| crystal | symmetry | system | functional | result |
|---|---|---|---|---|
| Y<sub>2</sub>Zn<sub>2</sub>Al | Immm, no. 71 | wavelength: 300, thickness: 10 | PBE | lowest principal plasma energy 2.94 eV; power reflection coefficient at 300 nm 49 %; negative of the ratio of the real to the imaginary part of the permittivity at 300 nm 0.27; CIELAB lightness 78; colour coordinate a* 2; CIELAB b* 10 |
| PbAlI<sub>5</sub> | P4/n, no. 85 | - | r2SCAN+rVV10 | electron effective mass for density of states calculations 2.41 m_0; lightest principal electron mass 0.09 m_0; m*<sub>e</sub> along the heaviest axis 6.18 m_0; CB to CB+1 separation ΔE at the CBM k-point 0.06 eV; density of states effective mass of holes m<sub>dh</sub> 2.17 m_0; hole effective mass in the lightest direction 0.16 m_0 |
| ScMoB<sub>4</sub> | Pbam, no. 55 | - | a learned potential, quasi-harmonic to first order, on a structure that the potential relaxed and DFT didn't | orientationally averaged coefficient of linear thermal expansion α at 300 K from a machine-learned interatomic potential 5.1 ppm/°C; average linear CTE (300–1000 K, MLIP) 6.8 ppm/°C; average Grüneisen parameter at 300 K from a machine-learning potential 1.28; α<sub>V</sub> K<sub>T</sub> (300 K, ML potential) 3.44 MPa/K; α<sub>a</sub>(300 K) from a machine-learned interatomic potential 5.6 ppm/°C; MLIP-predicted axial thermal expansion coefficient α<sub>b</sub> at 300 K 5.9 ppm/°C |
| MoPtSi | Pnma | - | r2SCAN | crystallographic density D<sub>x</sub> 12.24 g/cm³; energy above the convex hull of competing phases 71 meV/atom; cohesion energy 5.83 eV per atom; total DOS at the Fermi energy 0.41 per eV per atom |
| K2MgBr2Cl2 | I4/mmm | - | r2SCAN+rVV10 | magnetic moment per atom 0.00 μB per atom |
| Y2Tl3O2 | P4/mmm | - | r2SCAN+rVV10 | V/N 22.2 Å3/atom |
| ThB2C | Pmma | - | r2SCAN | E<sub>form</sub> -0.58 eV per atom |
| YNiSi | I4<sub>1</sub>md, no. 109 | - | PBEsol | V/N 17.6 Å3/atom |
| LiBa<sub>2</sub>CuAs<sub>2</sub> | Pmma, no. 51 | - | r2SCAN | effective mass of electrons 0.46 m_0 |
| CsZnCl<sub>3</sub> | R3m, no. 160 | - | r2SCAN | V/N 30.1 Å3/atom |
| Nb<sub>2</sub>AlSb<sub>3</sub> | P-4m2, no. 115 | - | r2SCAN | electrical resistivity of a square nanowire 8 nm wide at 300 K (r2SCAN) 98.9 uOhm cm |
| LuCuCd<sub>2</sub>Se<sub>4</sub> | P3m1, no. 156 | - | HSE06 | theoretical E<sub>g</sub>^dir 1.64 eV |